Simulation summary

crystal & space group & system & functional & work function [eV] \\
\hline
Ge2 Pd1 Y1 (103) & No. 71 & - & r2SCAN meta-GGA & 4.0 \\
B2 P4 W1 (10$\bar{1}$0) & No. 186 & - & r2SCAN meta-GGA & 5.2 \\
LaThN2 & R-3m & (10-14) surface & r2SCAN meta-GGA & 1.9 \\
Os2TaAl & Fm-3m & (110) surface & r2SCAN meta-GGA & 4.8 \\